First-principles data

crystal & symmetry & case & functional & surface energy per unit area [J m⁻²] \\
\hline
trigonal Ge5Si2C(11-20) & P3m1 & film thickness 9.4 Å & PET-OMAD-S (machine-learned potential) & 0.87 \\